DFT results

[r²SCAN+rVV10 on r²SCAN geometries] initially bare m-HfO2(-111) in which O has been exchanged for S, 0.8 per nm², recoil ejection of Hf from the surface, kick along the outward normal to the Hf atom, which has 5 Hf-O and 1 Hf-S bonds to the surface and lies 1.13 Å below the highest atom, 1.31 nm² cell at 0 K (remark: not checked against measurements): unrelaxed removal energy of neutral Hf (all atoms fixed) = 23.79 eV
[r2SCAN] hydroxylated α-Al2O3(0001), with 5.1 terminal OH and 5.1 bridging OH per nm², recoil ejection of Al(OH) from the surface, kick along the outward normal to the group Al(OH) as a whole, which has 3 Al-O bonds to the surface and whose Al lies 2.31 Å below the highest atom, 1.37 nm² cell at 0 K (remark: not checked against measurements): single-point removal energy of neutral Al(OH) with no geometry optimization = 11.07 eV
[r²SCAN+rVV10 on r²SCAN geometries] α-cristobalite SiO2(101) with 4.9 single silanols per nm², then modified (added HCl: 1.2 per nm²), recoil ejection of H2O from the surface, kick along the outward normal to the group H2O as a whole, which has 1 O-Si bond to the surface and whose O lies 1.40 Å below the highest atom, 1.63 nm² cell at 0 K (remark: not checked against measurements): single-point removal energy of neutral H2O with no geometry optimization = 6.33 eV
[r2SCAN] H-modified TiN(100) (22.4 H nm⁻² added to the bare surface), recoil ejection of NH3 from the surface, kick along the outward normal to the group NH3 as a whole, which has 1 N-Ti bond to the surface and whose N lies 0.64 Å below the highest atom, 0.71 nm² cell at 0 K (remark: not checked against measurements): single-point removal energy of neutral NH3 with no geometry optimization = 1.15 eV
[r2SCAN] Ge(100)-2×1 fully covered by H-Ge-Ge-H dimers, recoil ejection of H from the surface, kick 50° from the outward normal at a random open azimuth to the H atom, which has 1 H-Ge bond to the surface and is outermost, 1.28 nm² cell at 0 K (remark: this method missed its lab check on differences between elements' cohesive energies): unrelaxed removal energy of neutral H (all atoms fixed) = 3.16 eV
[r2SCAN] initially adsorbate-free Cu(110) slab with N added at an areal density of 11.2 nm⁻², recoil ejection of N from the surface, kick along the outward normal to the N atom, which has 4 N-Cu bonds to the surface and is outermost, 0.72 nm² cell at 0 K (remark: this method missed its lab check on differences between elements' cohesive energies): unrelaxed removal energy of neutral N (all atoms fixed) = 5.52 eV
[RPBE on r²SCAN geometries] (100)-oriented Si (2×1 reconstruction, starting termination of one H per dimer atom, subsequent HF uptake of 0.8 nm⁻²), recoil ejection of H from the surface, kick along the outward normal to the H atom, which has 1 H-Si bond to the surface and lies 0.01 Å below the highest atom, 1.18 nm² cell at 0 K (remark: the same calculation in r2SCAN missed its lab check on differences between elements' cohesive energies): unrelaxed removal energy of neutral H (all atoms fixed) = 3.35 eV